DFT results

Within PBE, hexagonal CrNd₃BeS₇ (P6₃, hexagonal) is found to have a formation energy of -1.89 eV/atom.